First-principles data

LAK on r²SCAN geometries run on In2O3 in the amorphous state, O atom (bonded to 3 In; 3.97 Å from the defect) at interstitial H (charge +1; as a hydroxyl; nearest metals In at 2.6 Å, In at 2.6 Å, In at 2.6 Å, In at 2.7 Å and In at 2.8 Å) (remark: such values missed their lab check; a learned potential made the glass; the sign means little, as η is near 1) finished: nuclear quadrupole coupling constant C_Q of ¹⁷O = 3.17 MHz
LAK on r²SCAN geometries run on a-In-Ga-O (cation ratio In:Ga = 1:2), O atom (neighbours Ga at 1.87 Å (which has 4 O), Ga at 1.89 Å (4 O), Ga at 1.93 Å (4 O); 1.67 Å from the defect) at an O vacancy (charge +2; the missing O was bonded to 1 In and 2 Ga; nearest metals Ga at 2.0 Å, Ga at 2.1 Å, In at 2.2 Å, Ga at 3.3 Å and Ga at 3.5 Å) (remark: such values missed their lab check; a learned potential made the glass) finished: nuclear quadrupole coupling constant C_Q of ¹⁷O = 5.60 MHz, η (EFG) = 0.37
LAK on r²SCAN geometries run on amorphous In-Ga-Zn oxide (In:Ga:Zn = 2:1:1), O atom (bonded to 2 In and 1 Ga; 3.47 Å from the defect) at an O vacancy holding two H (charge 0; as two H on metals; the missing O was bonded to 3 In; nearest metals In at 1.9 Å, In at 2.1 Å, In at 2.3 Å, In at 3.1 Å and Ga at 3.4 Å) (remark: such values missed their lab check; a learned potential made the glass) finished: nuclear quadrupole coupling constant C_Q of ¹⁷O = 4.59 MHz
DFT-r2SCAN run on a-In-Zn-O (cation ratio In:Zn = 1:2), O atom (neighbours Zn at 1.89 Å (which has 4 O), Zn at 1.90 Å (4 O), In at 2.19 Å (5 O); 3.12 Å from the defect) at an O vacancy (charge 0; the missing O was bonded to 2 In and 2 Zn; nearest metals Zn at 1.5 Å, Zn at 1.6 Å, In at 2.3 Å, In at 2.6 Å and Zn at 2.9 Å) (remark: such values missed their lab check; a learned potential made the glass) finished: nuclear quadrupole coupling constant C_Q of ¹⁷O = 3.84 MHz, η (EFG) = 0.04
HSE06 on r²SCAN geometries run on non-crystalline In–Ga–Zn oxide with [In]:[Ga]:[Zn] = 1:4:1, O atom (bonded to 3 Ga; 3.28 Å from the defect) at an O vacancy (charge +2; the missing O was bonded to 3 In and 1 Ga; nearest metals In at 2.4 Å, In at 2.5 Å, In at 2.5 Å, Ga at 2.5 Å and Ga at 3.2 Å) (remark: such values missed their lab check; a learned potential made the glass; includes a lasting rearrangement of the glass) finished: nuclear quadrupole coupling constant C_Q of ¹⁷O = 3.32 MHz
HSE06 on r²SCAN geometries run on non-crystalline In–Ga–Zn oxide with [In]:[Ga]:[Zn] = 2:3:1, O atom (bonded to 2 In and 2 Zn at 1.95 to 2.21 Å), pristine structure from quench run 3 (remark: such values missed their lab check; a learned potential made the glass; the sign means little, as η is near 1) finished: nuclear quadrupole coupling constant C_Q of ¹⁷O = 2.01 MHz
LAK on r²SCAN geometries run on amorphous Ga-Zn oxide (Ga:Zn = 1:5), O atom (bonded to 1 Ga and 2 Zn; 2.21 Å from the defect) at an O vacancy holding two H (charge +2; as one H on metal and a hydroxyl; the missing O was bonded to 2 Ga and 1 Zn; nearest metals Ga at 1.7 Å, Zn at 2.0 Å, Ga at 2.9 Å, Zn at 3.0 Å and Ga at 3.3 Å) (remark: such values missed their lab check; a learned potential made the glass; the sign means little, as η is near 1) finished: nuclear quadrupole coupling constant C_Q of ¹⁷O = -3.88 MHz
DFT-r2SCAN run on amorphous In-Ga oxide (In:Ga = 1:5), O atom (bonded to 3 Ga; 2.57 Å from the defect) at an O vacancy holding one H (charge -1; as H on metal; the missing O was bonded to 3 Ga; nearest metals Ga at 2.0 Å, Ga at 2.2 Å, Ga at 2.2 Å, Ga at 3.4 Å and In at 3.5 Å) (remark: such values missed their lab check; a learned potential made the glass; it may ionize in a larger cell; metals trap two of the electrons, and in HSE06 such forms are almost never as stable as charge +1) finished: nuclear quadrupole coupling constant C_Q of ¹⁷O = 6.17 MHz, η (EFG) = 0.73
HSE06 on r²SCAN geometries run on a-In-Ga-O (cation ratio In:Ga = 2:1), O atom (bonded to 3 In and 1 Ga at 1.91 to 2.38 Å), pristine structure from quench run 5 (remark: such values missed their lab check; a learned potential made the glass) finished: nuclear quadrupole coupling constant C_Q of ¹⁷O = -2.26 MHz
HSE06 on r²SCAN geometries run on amorphous Ga-Zn oxide (Ga:Zn = 1:1), O atom (bonded to 2 Ga and 2 Zn; to 2 Ga and 1 Zn without the defect; 2.90 Å from the defect) at interstitial H (charge +1; as a hydroxyl; nearest metals Zn at 2.5 Å, Ga at 2.5 Å, Zn at 2.5 Å, Zn at 2.6 Å and Ga at 2.8 Å) (remark: such values missed their lab check; a learned potential made the glass; includes a lasting rearrangement of the glass) finished: nuclear quadrupole coupling constant C_Q of ¹⁷O = -2.75 MHz
DFT-r2SCAN run on a-In-Ga-O (cation ratio In:Ga = 1:1), O atom (bonded to 3 In and 1 Ga; to 1 In and 2 Ga without the defect; 3.60 Å from the defect) at interstitial H (charge -1; as a hydroxyl; nearest metals Ga at 2.5 Å, In at 2.5 Å, In at 2.7 Å, In at 2.7 Å and In at 2.8 Å) (remark: such values missed their lab check; a learned potential made the glass; it may ionize in a larger cell; metals trap two of the electrons, and in HSE06 such forms are almost never as stable as charge +1; includes a lasting rearrangement of the glass) finished: nuclear quadrupole coupling constant C_Q of ¹⁷O = -2.81 MHz, η (EFG) = 0.36
DFT-r2SCAN run on a-In-Zn-O (cation ratio In:Zn = 5:1), O atom (bonded to 4 In at 2.10 to 2.35 Å), pristine structure from quench run 6 (remark: such values missed their lab check; a learned potential made the glass) finished: nuclear quadrupole coupling constant C_Q of ¹⁷O = 1.54 MHz, η (EFG) = 0.72
HSE06 on r²SCAN geometries run on non-crystalline In–Ga–Zn oxide with [In]:[Ga]:[Zn] = 3:2:1, O atom (bonded to 2 In, 1 Ga and 1 Zn at 1.81 to 2.47 Å), pristine structure from quench run 5 (remark: such values missed their lab check; a learned potential made the glass) finished: nuclear quadrupole coupling constant C_Q of ¹⁷O = 3.47 MHz
DFT-r2SCAN run on non-crystalline In–Ga–Zn oxide with [In]:[Ga]:[Zn] = 2:1:3, O atom (bonded to 2 In and 2 Zn; 2.44 Å from the defect) at an O vacancy with one H 2.6 Å away (charge -1; as H on metal; the missing O was bonded to 3 In and 1 Zn; the metals nearest to the vacant site are In at 1.8 Å, Zn at 2.3 Å, In at 2.3 Å, In at 2.6 Å and Zn at 2.8 Å) (remark: such values missed their lab check; a learned potential made the glass; it may ionize in a larger cell; metals trap two of the electrons, and in HSE06 such forms are almost never as stable as charge +1) finished: nuclear quadrupole coupling constant C_Q of ¹⁷O = 3.00 MHz, η (EFG) = 0.80
HSE06 on r²SCAN geometries run on Ga2O3 in the amorphous state, O atom (bonded to 3 Ga; 2.91 Å from the defect) at an O vacancy holding two H (charge +2; as one H on metal and a hydroxyl; the missing O was bonded to 3 Ga; nearest metals Ga at 1.7 Å, Ga at 2.1 Å, Ga at 2.9 Å, Ga at 3.3 Å and Ga at 3.4 Å) (remark: such values missed their lab check; a learned potential made the glass) finished: nuclear quadrupole coupling constant C_Q of ¹⁷O = 6.45 MHz
DFT-r2SCAN run on a-Ga-Zn-O (cation ratio Ga:Zn = 5:1), O atom (bonded to 3 Ga at 1.86 to 1.92 Å), pristine structure from quench run 7 (remark: such values missed their lab check; a learned potential made the glass) finished: nuclear quadrupole coupling constant C_Q of ¹⁷O = 5.08 MHz, η (EFG) = 0.65
DFT-r2SCAN run on non-crystalline In–Ga–Zn oxide with [In]:[Ga]:[Zn] = 1:3:6, O atom (bonded to 1 In, 1 Ga and 2 Zn; 3.56 Å from the defect) at interstitial H (charge +1; as a hydroxyl; nearest metals Ga at 2.4 Å, Ga at 2.5 Å, Zn at 2.8 Å, In at 3.4 Å and Zn at 3.5 Å) (remark: such values missed their lab check; a learned potential made the glass; the sign means little, as η is near 1) finished: nuclear quadrupole coupling constant C_Q of ¹⁷O = 3.18 MHz, η (EFG) = 0.98
DFT-r2SCAN run on a-In-Zn-O (cation ratio In:Zn = 1:3), O atom (bonded to 4 Zn; 3.95 Å from the defect) at an O vacancy (charge +2; the missing O was bonded to 3 In and 1 Zn; nearest metals In at 2.0 Å, Zn at 2.3 Å, In at 2.4 Å, In at 2.7 Å and In at 3.5 Å) (remark: such values missed their lab check; a learned potential made the glass; includes a lasting rearrangement of the glass) finished: nuclear quadrupole coupling constant C_Q of ¹⁷O = 2.50 MHz, η (EFG) = 0.51
HSE06 on r²SCAN geometries run on a-In-Zn-O (cation ratio In:Zn = 1:5), O atom (bonded to 1 In and 3 Zn at 1.88 to 2.15 Å), pristine structure from quench run 4 (remark: such values missed their lab check; a learned potential made the glass; the sign means little, as η is near 1) finished: nuclear quadrupole coupling constant C_Q of ¹⁷O = 2.05 MHz
HSE06 on r²SCAN geometries run on a-In-Zn-O (cation ratio In:Zn = 1:1), O atom (bonded to 2 In and 2 Zn; 3.89 Å from the defect) at interstitial H (charge -1; as a hydroxyl; nearest metals Zn at 2.6 Å, Zn at 2.6 Å, In at 2.7 Å, In at 2.7 Å and Zn at 3.0 Å) (remark: such values missed their lab check; a learned potential made the glass; it may ionize in a larger cell; metals trap two of the electrons, and in HSE06 such forms are almost never as stable as charge +1; includes a lasting rearrangement of the glass; the sign means little, as η is near 1) finished: nuclear quadrupole coupling constant C_Q of ¹⁷O = -2.53 MHz
DFT-r2SCAN run on non-crystalline In–Ga–Zn oxide with [In]:[Ga]:[Zn] = 2:1:2, O atom (bonded to 3 In and 1 Zn; 3.40 Å from the defect) at an O vacancy (charge +2; the missing O was bonded to 3 In; nearest metals In at 2.3 Å, In at 2.4 Å, In at 2.5 Å, Zn at 3.2 Å and In at 3.4 Å) (remark: such values missed their lab check; a learned potential made the glass; includes a lasting rearrangement of the glass) finished: nuclear quadrupole coupling constant C_Q of ¹⁷O = -3.13 MHz, η (EFG) = 0.15
LAK on r²SCAN geometries run on amorphous InGaZnO4 of low density (5.24 g/cm³), O atom (neighbours Ga at 1.86 Å (which has 3 O), Zn at 1.99 Å (4 O), In at 2.09 Å (5 O); 2.78 Å from the defect) at an O vacancy (charge 0; the missing O was bonded to 2 Ga and 1 Zn; nearest metals Ga at 1.3 Å, Ga at 1.5 Å, Zn at 3.1 Å, Ga at 3.9 Å and In at 3.9 Å) (remark: such values missed their lab check; a learned potential made the glass) finished: nuclear quadrupole coupling constant C_Q of ¹⁷O = 5.12 MHz, η (EFG) = 0.27
HSE06 on r²SCAN geometries run on non-crystalline In–Ga–Zn oxide with [In]:[Ga]:[Zn] = 1:2:1, O atom (bonded to 1 In, 1 Ga and 2 Zn; 3.02 Å from the defect) at interstitial H (charge +1; as a hydroxyl; nearest metals In at 2.6 Å, Zn at 2.7 Å, In at 2.8 Å, Zn at 2.9 Å and In at 3.0 Å) (remark: such values missed their lab check; a learned potential made the glass) finished: nuclear quadrupole coupling constant C_Q of ¹⁷O = 3.61 MHz
LAK on r²SCAN geometries run on a-In-Zn-O (cation ratio In:Zn = 2:1), O atom (bonded to 3 In and 1 Zn; 3.87 Å from the defect) at an O vacancy holding one H (charge -1; as H on metal; the missing O was bonded to 4 In; nearest metals In at 2.0 Å, In at 2.2 Å, In at 2.3 Å, In at 2.6 Å and Zn at 3.5 Å) (remark: such values missed their lab check; a learned potential made the glass; it may ionize in a larger cell; metals trap two of the electrons, and in HSE06 such forms are almost never as stable as charge +1; the sign means little, as η is near 1) finished: nuclear quadrupole coupling constant C_Q of ¹⁷O = -2.99 MHz